Calculated properties

compound; space group; system; method; result
galena (PbS); -; (210) face, PbS-terminated, with PbS beneath; r2SCAN+rVV10; "displacement of surface lead atoms away from the middle of the slab -0.20 Å; displacement of surface sulfur atoms away from the middle of the slab -0.18 Å"
Ba3Gd2O7; I4/mmm; (001) surface, ending in O over Ba; r²SCAN; displacement of surface oxygen atoms away from the middle of the slab -0.03 Å
Ti3O5; C2/m; (010) surface, ending in Ti3O5 over Ti3O5; r2SCAN+U; displacement of surface titanium atoms away from the middle of the slab -0.05 Å
YIrIn₅; #123; (001) face, terminated by half a layer of Ir, with 2 In beneath; r²SCAN; displacement of surface iridium atoms away from the middle of the slab -0.92 Å
KCeGeSe₄; #4; (101̄) face, Ce-terminated, with Se beneath; r2SCAN+rVV10; displacement of surface cerium atoms away from the middle of the slab -0.42 Å
WO(PO4); Pna21; (010) surface, ending in O2P over O; r2SCAN+U; displacement of surface phosphorus atoms away from the middle of the slab -0.61 Å
PrPS4; I41/acd; (213) surface, ending in S (out of PS) over 2 S (out of Pr2S2), S (out of 3 S), 2 S (out of 3 S), 2 Pr (out of Pr2S2), P (out of PS) and P3S3; r²SCAN; displacement of surface sulfur atoms away from the middle of the slab -0.43 Å
C₁₈H₁₂CuKN₂O₂; #2; (001) face, terminated by H (out of CH), with H, H (out of CH), C, C, C, C (out of CH), 2 H, C, C (out of CH) and CH beneath; r2SCAN+rVV10; displacement of surface hydrogen atoms away from the middle of the slab 0.15 Å
ZrTi7N8; Fm-3m; (110) surface, ending in half a plane of Ti4N4 over ZrTi3N4; r²SCAN; "displacement of surface nitrogen atoms away from the middle of the slab -0.15 Å; displacement of surface titanium atoms away from the middle of the slab -0.27 Å"
β-Ca₂SiO₄; -; (001) face, CaO-terminated, with O beneath; r²SCAN; "displacement of surface oxygen atoms away from the middle of the slab -0.25 Å; displacement of surface calcium atoms away from the middle of the slab -0.22 Å"
La₂InGe₂; #127; (110) face, terminated by half a layer of In, with La beneath; r²SCAN; displacement of surface indium atoms away from the middle of the slab -0.35 Å
SrV3O7; Pnma; (110) surface, ending in O over V; r2SCAN+U; displacement of surface oxygen atoms away from the middle of the slab -0.07 Å
Zn(N₃)₂; #14; (011) face, terminated by N (out of 3 N), with N, N, 2 N (out of 3 N) and N beneath; r2SCAN+rVV10; displacement of surface nitrogen atoms away from the middle of the slab -0.77 Å
C14 ZrOs₂; -; (0001) face, terminated by half a layer of Os, with Zr beneath; r²SCAN; displacement of surface osmium atoms away from the middle of the slab -0.23 Å
Sc₃Ni₄Si₄; #71; (100) face, Sc₃Ni₄Si₄-terminated, with Sc₃Ni₄Si₄ beneath; r²SCAN; displacement of surface nickel atoms away from the middle of the slab -0.26 Å
HfTe₅; #63; (010) face, terminated by 2 Te, with Te beneath; r2SCAN+rVV10; displacement of surface tellurium atoms away from the middle of the slab 0.00 Å
ordered Ba₁.₅Ca₀.₅Si; #72; (011) face, Si-terminated, with Ba beneath; r²SCAN; displacement of surface silicon atoms away from the middle of the slab -0.48 Å
ThTe₂I₂; #12; (110) face, I-terminated, with Te beneath; r2SCAN+rVV10; displacement of surface iodine atoms away from the middle of the slab 0.09 Å
GdScO₃; #62; (121) face, O-terminated, with 2 O, O and O beneath; r²SCAN; displacement of surface oxygen atoms away from the middle of the slab -0.17 Å
Tl₄Ta₂S₁₁; #2; (110) face, TlS₃-terminated, with Tl beneath; r2SCAN+rVV10; "displacement of surface thallium atoms away from the middle of the slab -0.17 Å; displacement of surface sulfur atoms away from the middle of the slab 0.02 Å"
Ag₂HgSiSe₂S₂; #5; (100) face, terminated by half a layer of Ag, with Se beneath; r²SCAN; displacement of surface silver atoms away from the middle of the slab -1.21 Å
Gd(SO₄)(OH); #14; (102̄) face, O-terminated, with O and H beneath; r²SCAN; displacement of surface oxygen atoms away from the middle of the slab -0.32 Å
SrMo₂O₂(P₂O₇)₂; #14; (100) face, O-terminated, with half a layer of O, O, Mo and P beneath; r2SCAN+U; displacement of surface oxygen atoms away from the middle of the slab -0.24 Å
KEr(SO₄)₂; #14; (021) face, terminated by K (out of KS), with O, O, K, O, S (out of KS) and S beneath; r²SCAN; displacement of surface potassium atoms away from the middle of the slab -0.16 Å
PrPdSn; #189; (101̄0) face, terminated by half a layer of PrPdSn, with Sn beneath; r²SCAN; "displacement of surface palladium atoms away from the middle of the slab -0.33 Å; displacement of surface tin atoms away from the middle of the slab 0.08 Å; displacement of surface praseodymium atoms away from the middle of the slab -0.18 Å"
MgS; #160; (112̄0) face, MgS-terminated, with MgS beneath; r²SCAN; "displacement of surface sulfur atoms away from the middle of the slab 0.09 Å; displacement of surface magnesium atoms away from the middle of the slab -0.35 Å"
NpPd₂Si₂; #139; (103) face, Pd-terminated, with Si beneath; r²SCAN; displacement of surface palladium atoms away from the middle of the slab -0.27 Å
La5V3O7S6; Pmmn; (011) surface, ending in S over O (out of OS), V (out of VO), half a plane of La, O (out of VO), LaOS, S (out of OS) and O; r²SCAN; displacement of surface sulfur atoms away from the middle of the slab -0.04 Å
BaPd₄B; #62; (001) face, Pd-terminated, with Ba beneath; r²SCAN; displacement of surface palladium atoms away from the middle of the slab -0.16 Å
CaPd₂Si₂; #139; (103) face, Pd-terminated, with Si beneath; r²SCAN; displacement of surface palladium atoms away from the middle of the slab -0.28 Å
Hf4AlSi4; C2/m; (001) surface, ending in half a plane of Al over HfSi; r²SCAN; displacement of surface aluminum atoms away from the middle of the slab -0.15 Å
β-FeSe; #129; (001) face, Se-terminated, with 2 Fe beneath; r2SCAN+rVV10; displacement of surface selenium atoms away from the middle of the slab 0.01 Å